Simulation summary

formula & system & method & remark & Ga 1s XPS binding energy shift (initial-state approximation) referenced to the mean of all Ga sites in the defect-free film [eV] & defect-induced initial-state shift in the Ga 1s binding energy of the same atom [eV] \\
\hline
amorphous-phase InGaZnO$_{4}$ & Ga atom (bonded to 4 O; 3.94 Å from the defect) at an O vacancy holding one H (charge +1; as H on metal; the missing O was bonded to 2 In and 1 Zn; nearest metals In at 2.1 Å, In at 2.1 Å, Zn at 2.3 Å, Ga at 2.9 Å and Zn at 3.1 Å) & r2SCAN & not checked against measurements; a learned potential made the glass; the structure isn't a minimum in HSE06; without the cell's charged background, about 0.2 eV higher per unit of positive charge; with the core hole its sign may differ & -0.36 & -0.05 \\